DFT results

4H-silicon carbide, P–Mg defect pair (P_Si–Mg_Si), 4H polytype, charge 0, spin 1/2, on the quasi-cubic site of Si and the quasi-cubic site of Si, about C1 symmetry, nucleus: Si with 4 C at 1.85 to 1.89 Å, 1.85 Å from the atom with the most spin / HSE / net spin on the atom (in its Voronoi cell) 0.001 electrons / net s spin on the atom (in its PAW sphere) -0.003 electrons / net p spin on the atom (in its PAW sphere) -0.008 electrons / net d spin on the atom (in its PAW sphere) 0.009 electrons